Simulation summary

DFT-r2SCAN predicts that the Mg_Cu substitution at the CSL Σ5 (310)[001] symmetric tilt boundary in θ CuAl₂ (site of lowest segregation energy, one solute atom per 0.91 nm²) has a r_min(Mg–Cu) measured from the solute of 2.42 Å, a r_min(Mg–Al) measured from the solute of 2.71 Å, a net Bader charge of the Mg solute of 1.53 e and a Mg solute Voronoi volume of 15.1 Å3.
vdW-DF2 gives SnCl₄ on the bare ruthenium (0001) surface (coverage 0.99 per nm², reacted: split into Sn (on Ru) and 4 × Cl (on Ru), 4 Sn-Cl bonds opened) a d_min(Sn_ads-Ru_surf) of 2.74 Å.
DFT-r2SCAN gives a Ga atom (bonded to 4 O; 2.35 Å from the defect) at interstitial H (charge +1; as a hydroxyl; nearest metals Ga at 2.3 Å, In at 2.4 Å, Ga at 2.5 Å, Ga at 2.8 Å and In at 3.0 Å) in a-In–Ga–Zn–O with cation ratio In:Ga:Zn = 2:1:1 (remark: such values missed their lab check; a learned potential made the glass) a gallium-71 quadrupolar coupling C_Q of -14.9 MHz and an electric-field-gradient (EFG) asymmetry η of 0.60.
harmonic transition-state theory on rev-vdW-DF2 gives the reaction cyclo[C(CCH)CCHCHCH]* → cyclo[C(C)CCHCHCH]* + CH* on Ni/Si-terminated NiSi(111) (remark: this method missed its lab check on barriers; a much lower path may exist) a log10 of the rate constant of the forward reaction in s⁻¹ at 200 °C of -8.3, a log10 of the rate constant of the forward reaction in s⁻¹ at 300 °C of -4.5 and a log10 of the rate constant of the forward reaction in s⁻¹ at 400 °C of -1.9.
DFT-HSE06 gives CaPtSi (Pnma) (r²SCAN geometry, b < a < c setting) a ballistic conductance per unit area across the (001) plane of 0.428 ×10¹⁵ S/m², a ballistic conductance per unit area across the (100) plane of 0.370 ×10¹⁵ S/m², a ballistic conductance per unit area across the (010) plane of 0.537 ×10¹⁵ S/m², a ballistic conductance per unit area across the (110) plane of 0.498 ×10¹⁵ S/m², a ballistic conductance per unit area across the (101) plane of 0.432 ×10¹⁵ S/m² and a ballistic conductance per unit area across the (011) plane of 0.534 ×10¹⁵ S/m².
DFT-r2SCAN predicts that polar orthorhombic (space group No. 29) ZrO₂ with Si on 6.25% of cation sites and uncompensated V_O on 3.12% of the O sublattice (zero stress, single Zr₃₀Si₂O₆₂ SQS, homogeneous polarization switching via Pbcm, O ions crossing the cation planes) (remark: not checked against measurements) has a polarization switching barrier of 185.1 meV per formula unit, an end-point energy difference of the switching path (final minus initial) at fixed dopant arrangement of 36.1 meV per formula unit and a c-axis spontaneous polarization, half the polarization change on switching of 76.9 μC/cm2.
ωB97M-V//PBE0-D3(BJ) predicts that the gas-phase reaction Ti(tBu)4 → TiH(tBu)3 + Me2C=CH2 (remark: not checked against measurements) has a single-step enthalpy barrier at 298 K of 165.4 kJ mol⁻¹, a single-step barrier height in Gibbs free energy at 298 K and 1 bar of 162 kJ mol⁻¹, a single-step barrier height in Gibbs free energy at 500 K and 1 bar of 161 kJ mol⁻¹ and a single-step barrier height in Gibbs free energy at 700 K and 1 bar of 162 kJ mol⁻¹.
PBE0-D3(BJ)//ωB97X-D3(BJ) gives the gas-phase dissociative ionization e⁻ + TiCl3(OSiMe3) → TiCl2(OSiMe3) + Cl⁺ + 2 e⁻ (remark: not checked against measurements) a thermodynamic threshold energy at 0 K of 16.94 eV.